r2SCAN+rVV10 gives the band of the bend of OH bonded to Si (mixed with the antisymmetric Si-O stretch of OH bonded to Si; the 3rd highest in wavenumber of 3 such; one mode per cell) at the reacting site before the step O-H* + (O)2Hf(NEtMe)2* → (O)3Hf(NEtMe)* + HNEtMe (earlier: Hf(NEtMe)4 binds at O-H and loses NEtMe as HNEtMe, then the grafted group loses NEtMe as HNEtMe to another O-H) on amorphous SiO2 surface model (OH coverage = 4.1 nm⁻²) (simulation cell of 1.5 nm²) (remark: one small patch, and a learned potential made the glass) an assigned motion's contribution to the vibrational band of 53 %.
r2SCAN+rVV10 predicts that the band of the rock of CH2 bonded to C and Ru (mixed with the rock of CH3 bonded to C; C-C stretch of CH3 bonded to C; the higher in wavenumber of 2 such; one mode per cell) at the reacting site after the step Ru(dmbd)(CO)3 → Ru(dmbd)(CO)2* + CO* (dmbd = 2,3-dimethylbutadiene) on bare W(110) surface (simulation cell of 1.1 nm²) (remark: the product may have lower forms) has an assigned motion's contribution to the vibrational band of 36 %.
r2SCAN+rVV10 predicts that the band of the scissor of NH2 bonded to Hf (mixed with the scissor of NH2 bonded to Hf and Si; scissor of NH2 bonded to Si; 2 modes per cell) at the reacting site before the step N-HfCl(NH2)2* + NH3 → N-Hf(NH2)3* + HCl (earlier: HfCl4 binds at N-H and loses Cl as HCl, then NH3 replaces the grafted group's Cl with NH2, releasing HCl (twice)) on β-Si3N4(0001) with 6.0 NH2/nm² and 6.0 NH/nm² (simulation cell of 1.5 nm²) has an assigned motion's contribution to the vibrational band of 57 %.
r2SCAN+rVV10 gives the band of the up-and-down vibration of H bonded to three Mo (mixed with the in-plane vibration of H bonded to three Mo; one mode per cell) at the reacting site after the step SiHMe3 → SiMe3* + H* on bare Mo(110) (1.1 nm² cell) (remark: the product may have lower forms) an assigned motion's contribution to the vibrational band of 59 %.
r2SCAN+rVV10 gives the band of the bend of OH bonded to two Zn (the lower in wavenumber of 2 such; one mode per cell) at the reacting site after the step O-H* + MoO2Cl2 → O-MoO2Cl* + HCl on amorphous InGaZnO4 surface model (OH coverage = 6.9 nm⁻²) (simulation cell of 1.2 nm²) (remark: one small patch, and a learned potential made the glass; the product may have lower forms) an assigned motion's contribution to the vibrational band of 78 %.
r2SCAN+rVV10 gives the band of the skeletal bend at N bonded to two C and two Ru (mixed with the antisymmetric Ru-N stretch of N bonded to two C and two Ru; skeletal bend at Ru bonded to N and 9 Ru; the lower in wavenumber of 2 such; one mode per cell) at the reacting site before the step SiMe3* → SiMe2* + Me* (earlier: SiMe3(NMe2) dissociates at its bond to NMe2) on bare Ru(0001) surface (simulation cell of 1.0 nm²) an assigned motion's contribution to the vibrational band of 40 %.